Calculations on Os on Hf's site in monoclinic HfO2 (P21/c) (charge -3, spin 1/2, about C1 symmetry, nucleus: Os with 4 O at 1.97 to 2.09 Å and 1 Hf at 2.62 Å, part of the defect and with the most spin) with HSE (remark: this charge is never the stable one) yield a net spin on the atom (in its Voronoi cell) of 0.894 electrons, a net s spin on the atom (in its PAW sphere) of 0.055 electrons, a net p spin on the atom (in its PAW sphere) of 0.005 electrons, a net d spin on the atom (in its PAW sphere) of 0.857 electrons and a net f spin on the atom (in its PAW sphere) of -0.004 electrons.

With r²SCAN on HSE06 geometries, we obtain for a P_C-P_Si pair in 4H-SiC (P6_3mc) (4H polytype, charge +1, spin 1/2, on the hexagonal site of C and the quasi-cubic site of Si, about Cs symmetry, nucleus: Si with 4 C at 1.88 to 1.89 Å, 2.77 Å from the atom with the most spin, mean of 2 alike) (remark: this charge is never the stable one) a net spin on the atom (in its Voronoi cell) of 0.043 electrons.